Computed values

PBE+D3(BJ) gives zinc blende cadmium(II) telluride in F-43m (+2.4% (001) biaxial strain) a calculated smallest direct gap of 0.497 eV. In the lab, unstrained CdTe (F-43m) shows a band gap of 1.4 eV (298 K, direct).
WC gives TiGe$_2$O$_6$ in C2 (+0.75% (001) biaxial strain) a volume of 15 Å³/atom.
PBE+U predicts that Sr6V3MnO14 in Amm2 has a largest spin moment on one atom of 3.800 μB.
PBE0 gives potassium lanthanum titanium oxide (KLaTi$_2$O$_6$) in Amm2 a calculated smallest direct gap of 4.226 eV.